With DFT-HSE06, we obtain for a (100) slab of half-Heusler SnNiTi (top layer Ni, then TiSn, from the bulk band edges) an ionization potential of 4.30 eV. With r²SCAN with HSE06 band edges, we obtain for a zinc-on-magnesium antisite defect in ordered Mg₀.₅Zn₀.₅O (R3̄m, rhombohedral) a transition level above valence band (+1/0) of 0.59 eV and a transition level below conduction band (+1/0) of 3.88 eV.